Simulation summary

Q: What does DFT-PBE give for tin monotelluride (#194) (remark: doubtful: it includes the strain energy of another functional's geometry)?
A: The ΔE (vs. Cmcm phase) is 93.75 meV/atom.